NbPd6Cu (Amm2), +2% biaxial strain in the (010) plane by PBEsol -> atomic volume 14.8 Å³/atom
ordered Mg0.5Hg0.5S (P3m1) by MACE-MPA-0+D3(BJ) (machine-learned potential) -> lowest q = 0 optical phonon frequency ν_opt (minus sign if imaginary) 47.48 1/cm
TiPt8 (I4/mmm), -3% uniaxial strain along [110] by r2SCAN -> density of states within about 0.2 eV of the Fermi energy 0.892 states/eV per atom, E_strain 7.849 meV per atom, σ (uniaxial, tension positive) -5.323 GPa
KO3I (P21/m) by vdW-DF2 -> calculated band gap 2.65 eV; vs experimental value: KO3I (P1): optical gap 4.02 eV (single crystal, 298 K, optical absorption edge)
Ta3Ag2 (I4/mmm) by HSE06 (remark: doubtful: it includes the strain energy of another functional's geometry) -> ΔHf 0.15 eV atom⁻¹
W5Mo (P4/mmm) by PBEsol+DMFT -> largest long-lived d-shell local moment in the paramagnetic state 0.037 μ_B, largest instantaneous d-electron local moment 1.716 μ_B, mass enhancement factor 1.018
Pr2SeH4 (R-3m) by MACE-MPA-0 (machine-learned potential) -> Voigt–Reuss–Hill shear modulus 47.94 GPa, E_Hill 118.3 GPa, elastic modulus C11 162.3 GPa, elastic modulus C12 45.15 GPa, elastic modulus C13 28.25 GPa, elastic modulus C33 141.4 GPa
CaLaY2Te4 (P2/m), +1.6% uniaxial strain along [001] by rev-vdW-DF2 -> density of states within about 0.2 eV of the Fermi energy 0.504 states/eV per atom, E_strain 0.784 meV per atom, σ (uniaxial, tension positive) 0.556 GPa